Compound & Space group & Case & Functional & Formation energy [eV] \\
\hline
CaRh3GaGe & P-6m2 & neutral Ga-on-Ge antisite, 36-atom cell, from the pure elements & r²SCAN & 0.16 \\
La8GeSe7 & I4/mmm, no. 139 & neutral H interstitial (H(i)), 32-atom simulation cell, with respect to the elemental phases & SevenNet-l3i5 (machine-learned potential) & -0.30 \\
In4GaB2As7 & Imm2 & neutral As vacancy (next to 4 In), 28-atom cell, from the pure elements & r²SCAN & 1.93 \\
SnCuPd & I4/mmm, no. 139 & neutral Cu antisite on the Sn site (Cu(Sn)), 30-atom simulation cell, with respect to the elemental phases & GGA-PBEsol & 1.49 \\